Calculated properties

Compound; System; Method; Remark; Ir 4f7/2 BE (vs. EF, one-point calibration to experiment) [eV]; ΔEB(Ir 4f7/2) relative to the substrate line [eV]
clean Ir(111); "surface Ir atom (bonded to 9 Ir, and to F of the adsorbate; level with the adsorbate-free surface's top heavy atom; one of 2 alike) beside reacted XeF2 (split into Xe (on Ir) and 2 × F (on Ir)), coverage 0.98 × 10¹⁴ cm⁻²"; PBEsol ΔSCF on r2SCAN+rVV10 geometries; "its lab check passed, but had no case like this; other products may be lower"; 60.92; 0.11